{"compound": "bare m-WO3(001) surface", "system": "etch step *W + *OH + HBr(g) → *W-Br + H2O(g) (HBr turning OH into H2O; once the site has reacted with 1 HBr), cell area 1.08 nm²", "method": "RPBE//r2SCAN+rVV10", "remark": "not checked against measurements; a better way to the gas may need less; a higher saddle may lie on the way; no saddle was found", "overall barrier including desorption (largest rise from any state to a later one) [eV]": 0.47}
{"compound": "outward C diffusion at Al3Ta(110) (Al-terminated)", "system": "1.4 C atoms/nm², from the lowest-energy site at a depth of 2.15–5 Å to the lowest-energy site within 2.15 Å below the surface", "method": "r2SCAN+rVV10 on rescaled rev-vdW-DF2 geometries", "remark": "not checked against measurements; a whole plane shifted sideways, so it may depend on the slab's size; a lower route may have been missed", "overall activation barrier E_a (not ZPE-corrected) [eV]": 2.32}